Calculated properties

r²SCAN+D4 predicts that alpha-germanium selenide has a theoretical density of 5.25 g/cm^3 and an energy above the lowest-energy combination of other phases of 18 meV atom⁻¹. When it is measured, the density is 5.6 g/cm³ (orthorhombic, 298 K). r2SCAN gives Nd2Cu2Cd (space group Cmmm, no. 65) a formation enthalpy of -0.28 eV per atom. r²SCAN+rVV10 predicts that CdSnSb2 (space group I-42d, no. 122) has a theoretical band gap of 0.00 eV. r²SCAN with the coupling to phonons gives RbNa3Ag8 (space group R3m) a γ (r2SCAN, with SOC correction if any) of 10.30 mJ/(mol K²).